Task: estimate the r²SCAN+rVV10 result for intermetallic KNa2Li2Bi4 [Cm].
Answer: width of the hyperbolic energy window 0.59 eV, CIE 1976 a,b chroma 4, lightness L* 68, a* (+ red, − green) 3, CIE b* 3 and lowest principal plasma energy 1.00 eV

Q: What does r²SCAN+rVV10 give for rubidium lithium lanthanum iodide (Rb2LiLaI6) [I4/m]?
A: The calculated density is 4.23 g cm⁻³ and the atomization energy per atom is 3.27 eV/atom.

Q: What does r2SCAN meta-GGA give for niobium vanadium gallium hydride (Nb3V2Ga3H) [P63/mcm]?
A: The highest magnetic moment on any atom is 1.24 μ_B, the μ0M is 0.00 T, the magnitude of the spin polarisation of the Fermi-level density of states is 0.0 % and the energetic preference for ferromagnetism over the lowest-lying alternative ordering is -66.6 meV per magnetic atom.

Task: estimate the r²SCAN+D4 result for AgNO3·H2O [C2].
Answer: E_form -0.6 eV/atom